Q: What does DFT-r2SCAN give for TlCoTaS3 (P21/m)?
A: The magnitude of the Co spin magnetic moment with spin-orbit coupling is 1.44 Bohr magnetons, the magnitude of the Ta spin magnetic moment with spin-orbit coupling is 0.17 Bohr magnetons and the total spin moment (SOC included) is 1.22 μB per formula unit.

Task: estimate the r²SCAN+rVV10 result for YRhBi2 (P4/nmm).
Answer: magnitude of the Rh spin magnetic moment with spin-orbit coupling 0.45 Bohr magnetons and total spin moment (SOC included) 0.48 μB per formula unit

Q: What does DFT-r2SCAN give for PaScAgS4 (Imma)?
A: The magnitude of the Pa spin magnetic moment with spin-orbit coupling is 0.80 Bohr magnetons.

Q: What does r²SCAN+U+rVV10 give for VIBr3 (Pmn21)?
A: The magnitude of the V spin magnetic moment with spin-orbit coupling is 1.07 Bohr magnetons and the total spin moment (SOC included) is 1.01 μB per formula unit.